Simulation summary

compound; system; theory; remark; E_vac − EF [eV]
ReSe₄Ti; 2D sheet; vdW-DF2; -; 5.76
SSnTe; 2D sheet, in-plane εxx = εyy = +1%; DFT (LDA); doubtful; 6.05
Mo₃Se₈Sn; 2D sheet; PBE+D3(BJ); doubtful; 5.19
MoReS4; sheet; DFT (LDA); -; 4.75
NbSeTe; 2D sheet; DFT-PBEsol; -; 5.10
cupric oxide; 2D sheet; DFT-PBE; -; 4.11
HfSe₂SnTe₂; 2D sheet; DFT-PBE; -; 5.48
ordered MnSe₀.₅Te₀.₅; 2D sheet; DFT-PBEsol; doubtful; 4.56